First-principles data

According to DFT-PBEsol, neutral interstitial Sc in scandium nickel iodide (Sc7NiI12) [R-3] (40 atoms per supercell) has a computed gap between filled and empty levels of 0.000 eV.
At the MS-PBEl level, Ba2AgO4 [I4/mmm] shows a density of states within about 0.2 eV of the Fermi level of 0.107 states/eV per atom.
According to DFT-r2SCAN, intermetallic RhAu8 [I4/mmm] has a density of states within about 0.4 eV of the Fermi level of 0.538 states/eV per atom.
According to DFT-HSE06, intermetallic FePt4Ni3(100) [I4/mmm] (d_slab = 5.7 Å) (remark: doubtful: it includes the strain energy of another functional's geometry) has a surface energy of 2.04 J/m2.
At the HISS level, BaSbAs(010) [P21/m] (d_slab = 6.4 Å) (remark: doubtful: it includes the strain energy of another functional's geometry) shows a surface energy of 0.62 J/m2.
At the DFT-HSE06 level, Co3Ag2PdSb6 [R-3] shows a volume of 19.3 Å³/atom.
According to DFT-PBEsol, the (010) surface of CrCo5 [Amm2] (4.9 Å film) has a work function of 4.58 eV.
At the DFT-HSE06 level, intermetallic Ti2CrRh(110) [P4/mmm] (d_slab = 4.2 Å) shows a density of states within about 0.2 eV of the Fermi level of 0.869 states/eV per atom.
At the sX-LDA level, the (010) face of barium calcium sulfide (Ba2CaS3) [Immm] (d_slab = 12.3 Å) shows an ionization energy of 4.87 eV.
According to DFT-r2SCAN, Cl substituting for Se (site 3 of 3) in Cu2ZnSiSe4 [Pmn21] (1 in 16) has a lattice constant a of 8.059 Å, a lattice constant b of 6.696 Å, a lattice constant c of 6.423 Å and a change in volume per atom of 2.527 %.
According to DFT-PBEsol, B substituting for P in CuPN2 [I-42d] (1 in 8) has a net spin moment of the cell of 2 μB and a largest spin moment on one atom of 0.217 μB.
According to DFT-HSE06, intermetallic La2Rh3Zn [P63/mmc] has a computed band gap of 0.00 eV.
At the rev-vdW-DF2 level, a Te atom occupying a Se lattice site in stannite Cu2CdSnSe4 [I-42m] (1-in-16 replacement) (remark: doubtful: it includes the strain energy of another functional's geometry) shows a substitution energy of 0.43 eV.
At the vdW-DF2 level, a Sc atom occupying a Ca lattice site (site 3 of 3) in calcium gallium nitride (Ca5Ga2N4) [P21/c] (1-in-20 replacement) (remark: doubtful: the run may have ended in a false, metastable or unconverged electronic or spin state) shows a net spin moment of the cell of 0.453 μB.
At the DFT-r2SCAN level, BaNb6ZnO9 [Pmm2] (middle pair) shows a density of states within about 0.4 eV of the Fermi level of 0.274 states/eV per atom.
According to DFT-PBEsol, the (10-11) surface of ZnIr2Sn2 [P-3m1] (12.4 Å film) has a density of states within about 0.2 eV of the Fermi level of 0.434 states/eV per atom.
According to N12, a Li atom occupying a Cd lattice site (site 4 of 4) in Cd4Hg2S3Se3 [Pmm2] (1-in-8 replacement) has a computed widest gap near the Fermi level of 0.697 eV and a computed gap between filled and empty levels of 0.000 eV.
At the HISS level, the (110) face of rhodium cobalt selenide (Rh2CoSe6) [C2/m] (d_slab = 14.3 Å) (remark: doubtful: it includes the strain energy of another functional's geometry) shows a surface energy of 1.27 J/m2.
According to DFT-HSE06, intermetallic Sc4Rh2Ga(0001) [R-3m] (d_slab = 14.5 Å) has a work function of 2.78 eV.
At the SOGGA level, intermetallic Ta3Nb3Pt2 [R32] shows a formation energy of -0.43 eV/atom.
At the DFT-PBEsol level, Nb3CN2(10-10) [P-62m] (d_slab = 17.8 Å) shows a work function of 3.96 eV.
At the DFT-HSE06 level, the (110) face of tantalum tin oxide (Ta2SnO6) [C2/m] (d_slab = 14.1 Å) (remark: doubtful: the cells may differ in a second way, such as a distortion that only some of them made, so their differences needn't come from the stated change) shows a computed smallest direct gap of 3.659 eV.
At the r²SCAN+SOC level, a Sb atom occupying a Sn lattice site (10-fold site) in intermetallic Au7In6Sn2 [R3] (1-in-4 replacement) shows a density of states within about 0.4 eV of the Fermi level of 0.357 states/eV per atom.
According to DFT-PBEsol, Ca5As4P4(010) [C2/m] (d_slab = 6.0 Å) has a surface energy of 0.67 J/m2.